periclase (magnesia), boron incorporated on the magnesium sublattice adjacent to sodium incorporated on the magnesium sublattice, Cs-symmetric defect, net charge -1 / HSE06 at r²SCAN's lattice / interatomic distance d_B–O from the defect B, averaged over 2 adjacent O atoms: 1.516 angstrom / interatomic distance d_Na–O from the defect Na, averaged over 5 adjacent O atoms: 2.182 angstrom